DFT (r2SCAN) run on hexagonal Ru₃W (P6₃/mmc) finished: magnetic moment = 0.00 μB/atom
hybrid DFT (HSE06) run on monoclinic TaAuNa₂O₄ (C2/c) finished: formation energy = -2.00 eV/atom
DFT (r2SCAN) run on Rb4Sr4BiV3O16 (P-1) finished: volume = 16.7 Å³/atom
DFT (r2SCAN) run on monoclinic Re₅NbTa₄ (Pm) finished: formation energy = -0.24 eV/atom
r2SCAN+rVV10 run on HgZn4BeTe6 (C222) finished: binding energy of a hydrogen-like donor = 15.4 meV, orbital radius of a hydrogen-like donor = 40.6 Å, static permittivity that screens a point charge = 11.5
DFT (r2SCAN) run on AlTa₄C₃ MAX phase finished: formation energy = -0.66 eV/atom
HSE06, as a correction to r2SCAN run on perovskite LuNdO₃, (100)-oriented surface (remark: about 0.4 eV more on a face of like energy; 4f levels left out) finished: electron affinity by HSE06 = 0.42 eV, ionisation energy by HSE06 = 6.57 eV
DFT (r2SCAN) run on TaNbB2 (Pmn21), (120) surface finished: surface energy = 3.19 J/m2
DFT (r2SCAN) run on orthorhombic YTm₂SiO₅N (Cmc2₁) (remark: 4f moments left out) finished: magnetic moment = 0.00 μB/atom
r2SCANh run on triclinic Ti₇HfRb₃₂O₃₂ (P1) finished: volume = 21.5 Å³/atom
the study of a defect (r2SCAN+rVV10, against HSE06's band edges) run on monoclinic AgLiSiTe₃ (Cc), point defect Hᵢ finished: defect's formation energy in mid-gap, under the growth that favours it = 0.95 eV
DFT (r2SCAN) run on Ag3Po (Pmmn) finished: bulk modulus = 65 GPa